Computed values

amorphous ternary oxide containing gallium and zinc in a mole ratio of 1 to 1, Zn atom (bonded to 4 O at 1.90 to 2.22 Å), defect-free, quenched sample 2 by HSE06 on r²SCAN geometries (remark: such values missed their lab check; a learned potential made the glass; the sign means little, as η is near 1) -> quadrupole coupling C_Q of ⁶⁷Zn -29.8 MHz
the aqueous cleavage of the Si-B bond of SiH2(OH)-BH3⁻ (a cluster model of boron-doped silicon) by water, 3 further explicit waters, in pure water, direct path with no adduct by PBE0-D3(BJ)/SMD//B3LYP-D4 (remark: this method missed its lab check; the change with temperature is unreliable) -> log10 of the Eyring rate per bond in s⁻¹ (80 °C, in pure water) -7.6, log10 of the Eyring rate per bond in s⁻¹ (160 °C, in pure water) -5.3
amorphous oxide with a metal composition of In:Ga:Zn = 2:1:3, In atom (neighbours O at 2.02, 2.06, 2.08, 2.12 and 2.65 Å; nearest metal Zn at 2.88 Å; 4.08 Å from the defect) at an O vacancy (charge +1; the missing O was bonded to 3 In and 1 Zn; nearest metals Zn at 1.9 Å, In at 2.1 Å, In at 2.6 Å, In at 2.6 Å and In at 3.2 Å) by HSE06 on r²SCAN geometries (remark: not checked against measurements; a learned potential made the glass; it may ionize in a larger cell; this method's Ga and In couplings were 30 to 70% too small in two measured radicals; the isotropic part lacks core polarization; this form is never the stable one in HSE06) -> isotropic ¹¹⁵In hyperfine coupling 36.5 MHz, principal ¹¹⁵In hyperfine value (smallest in size) 35.1 MHz, principal ¹¹⁵In hyperfine value (middle in size) 35.5 MHz, principal ¹¹⁵In hyperfine value (largest in size) 38.9 MHz
O-precovered W(110) (θ = 0.5 ML, threefold hollows, 2×1 structure), inhibitor layer of (dimethylamino)trimethylsilane (bound by SiMe3(NMe2) → SiC3H9* + C2H6N*), 1.70 nm² cell by RPBE//r²SCAN+rVV10 (remark: r2SCAN+rVV10 missed its lab check on layers' densities and losses; sensitive to the site) -> reaction energy per added molecule (from 0 to 0.6 per nm²) 0.16 eV, reaction energy per added molecule (from 0.6 to 1.2 per nm²) 0.70 eV, reaction energy per added molecule (from 1.2 to 1.8 per nm²) 2.60 eV
reaction Mo(C6H6)2* + O* → Mo(cyclo[CCHCHCHCHCH])(C6H6)* + OH* on Mo(110) precovered with 9.1 O per nm², 1.75 nm² cell by r²SCAN+rVV10//rev-vdW-DF2 (remark: the same calculation in rev-vdW-DF2 missed its lab check on clean surfaces' barriers; the barrier may be far too high, as the path may not begin at the reactant's lowest pose; the clean surface's cell may differ in width) -> energy of the transition state less that on the clean surface, both relative to the gas 1.35 eV
GeSi3 (space group P-4m2), N on Ge's site, an ordered alloy by DD-RSH-CAM (remark: this method missed its lab check on levels) -> zero phonon line (electron capture at charge +1) 0.63 eV, relaxation energy (electron capture at charge +1) 0.36 eV, mean phonon energy (electron capture at charge +1) 13 meV, lower bound on the Huang Rhys factor (electron capture at charge +1) 27.9, classical barrier to nonradiative capture (electron capture at charge +1) 0.05 eV
TiO2 in the rutile structure with Mg on 1 of the Ti sites and 1 O site left vacant in 8 formula units, lowest arrangement found, (001) film at +2% biaxial strain, space group P1, the ideal rutile cell's axes a ≤ b by PBEsol (remark: the same calculation in PBEsol on the r2SCAN+rVV10 structure missed its lab check) -> optical permittivity along a 5.73, optical permittivity along b 5.78, optical permittivity along c 6.73
gas-phase dissociation TeMe(NHMe) → TeMe + NHMe by B2GP-PLYP-D3(BJ)//ωB97X-D3(BJ) (remark: not checked against measurements) -> bond dissociation energy at 0 K 1.92 eV